First-principles data

| Formula | Symmetry | Case | Method | Remark | Result | experiment |
|---|---|---|---|---|---|---|
| Sc4ZnPt7 | P1 | close pair | DFT-HSE06 | doubtful: it includes the strain energy of another functional's geometry | pair binding energy (negative = bound) 0.585 eV | - |
| trigonal TiSnSe4 | P-3m1 | Ta_Ti, 1/6 substitution | PET-OMat-S+D3(BJ) (machine-learned potential) | - | substitution energy E_sub 0.9 eV | - |
| hexagonal Ca3Mg3In2Ga | P-62m | (10-10) surface plane, 6.9 Å thick film | DFT-r2SCAN | - | work function 3.0 eV | - |
| tetragonal MgPt2In | I4/mmm | neutral v_Mg, 32-site supercell | DFT-HSE06 | - | near-Fermi-level density of states (DOS, window half-width ≈ 0.4 eV) 0.223 states/eV per atom | - |
| orthorhombic Ta3Mo | Immm | (010) surface plane, 9.2 Å thick film | DFT-PBEsol | - | γ_surf 2.7 J/m2 | - |
| Ni3Cu2Ga | Cmmm | (100) surface, 11.0 Å film | DFT-r2SCAN | - | near-Fermi-level density of states (DOS, window half-width ≈ 0.2 eV) 0.571 states/eV per atom | - |
| monoclinic In2Ga3AlP4Sb2 | Cm | - | DFT-r2SCAN | - | volume per atom 25 Å³/atom | - |
| trigonal CdZn7S6Te2 | P3m1 | - | DFT-PBEsol | - | Hill shear modulus 27.93 GPa; Hill-averaged Young's modulus 73.39 GPa; elastic tensor component C11 104.6 GPa; elastic tensor component C12 48.21 GPa; elastic tensor component C13 40.58 GPa | - |
| monoclinic TiAlV2C4 | C2/m | - | DFT-HSE06 | - | near-Fermi-level density of states (DOS, window half-width ≈ 0.2 eV) 0.212 states/eV per atom | - |
| orthorhombic ordered Ba0.25Sr0.75O2 | Pmm2 | - | DFT-PBEsol | - | heat of formation -2.0 eV per atom | - |
| trigonal Pt3NiAl5 | P3m1 | neutral Al_Ni, 36-atom supercell, referenced to the pure elements | DFT-PBEsol | doubtful | formation energy E_f -1.7 eV | - |
| LiNbO3-type MgSnO3 | - | - | DFT (LDA) | - | computed band gap E_g 2.4 eV | MgSnO3 (phase not stated): optical gap 3.38 eV (film, direct allowed, spray-deposited from 1:1 Mg:Sn solution, annealed at 500 C, Tauc plot) |
| trigonal TaMo3S7Se | P3m1 | - | rVV10 | - | near-Fermi-level density of states (DOS, window half-width ≈ 0.4 eV) 0.206 states/eV per atom | - |
| Zr3Pd5 | P4/mmm | Au substituting for Pd (site 2 of 3), 1 in 20 | r2SCAN+SOC | - | near-Fermi-level density of states (DOS, window half-width ≈ 0.4 eV) 0.553 states/eV per atom | - |
| paramontroseite VO2 | Pnma | Bi substituting for V, 1 in 8 | WC | - | near-Fermi-level density of states (DOS, window half-width ≈ 0.4 eV) 0.441 states/eV per atom; spin polarisation in the vicinity of the Fermi level 86.33 %; total spin moment m_s of the cell 5.995 μB; maximum local spin moment 1.108 μB | - |
| spinel ZnCr2Se4 | - | - | DFT-HSE06 | - | maximum local spin moment 3.111 μB | ordered moment 3 μB (for Cr, 4.2 K) |
| cubic Pd6Zn2B | Fm-3m | (111) surface plane, 13.7 Å thick film | PET-MAD-S 1.6 (machine-learned potential) | - | γ_surf 1.4 J/m2 | - |
| chalcopyrite ZnSiAs2 | - | Cd_Zn, 1/8 substitution | DFT-HSE06 | doubtful: it includes the strain energy of another functional's geometry | substitution energy E_sub 0.5 eV | - |
| rhombohedral Ti2GaC | R-3m | (11-20) surface plane, 7.6 Å thick film | DFT (LDA) | - | near-Fermi-level density of states (DOS, window half-width ≈ 0.2 eV) 0.746 states/eV per atom | - |
| rhombohedral RbInBiH | R3m | neutral v_Bi, 32-atom supercell, referenced to the pure elements | DFT-HSE06 | doubtful: it includes the strain energy of another functional's geometry | formation energy E_f 2.0 eV | - |
| monoclinic La2BiO5 | C2 | S_O (site 2 of 5), 1/20 substitution | DFT-HSE06 | - | a-axis lattice constant 5.748 Å; b 17.13 Å; c-axis lattice parameter 5.672 Å; mean distance between the dopant and its 4 nearest neighbours 2.703 Å; volumetric strain based on volume per atom 3.456 % | - |
| tetragonal Ru2AlSi | P4/mmm | (110) surface plane, 4.1 Å thick film | DFT-r2SCAN | - | work function 4.7 eV | - |
| cubic BaSiF6 | Fm-3m | (110) surface plane, 6.0 Å thick film | HSE12+SOC | - | ionization potential (IP) 9.9 eV | - |
| rhombohedral Sc2Pd3Sn2 | R3m | - | SOGGA | - | near-Fermi-level density of states (DOS, window half-width ≈ 0.4 eV) 0.593 states/eV per atom | - |
| tetragonal BaAg2GaGe | P4/nmm | neutral v_Ga, 30-atom supercell, referenced to the pure elements | DFT-HSE06 | doubtful: it includes the strain energy of another functional's geometry | formation energy E_f 0.8 eV | - |
| trigonal CaMgRu2O6 | P312 | - | DFT-HSE06 | not the ground state; doubtful | computed band gap E_g 0.9 eV | - |
| hexagonal LaYO3 | P-6m2 | neutral v_La, 30-atom supercell, referenced to the pure elements | DFT-HSE06 | doubtful: it includes the strain energy of another functional's geometry | formation energy E_f 12.2 eV | - |
| tetragonal Nb2MoGe2 | P4/mbm | - | DFT-HSE06 | - | volume per atom 16 Å³/atom | - |
| MnCo | Pmma | (100) surface, 7.8 Å film | DFT-r2SCAN | - | work function 5.3 eV | - |
| orthorhombic MoNi2 | Cmcm | (001) surface plane, 10.4 Å thick film | MS1 | - | near-Fermi-level density of states (DOS, window half-width ≈ 0.2 eV) 0.735 states/eV per atom | - |
| tetragonal Cd3Se2Te | I-4m2 | - | RS-DDH | - | computed largest energy gap near the Fermi level 1.414 eV; computed energy of the lowest unoccupied state relative to the highest occupied state 1.414 eV | - |
| C15 TiCo2 | Fd-3m | Na substituting for Ti, 1 in 8 | HISS | - | near-Fermi-level density of states (DOS, window half-width ≈ 0.4 eV) 0.733 states/eV per atom | - |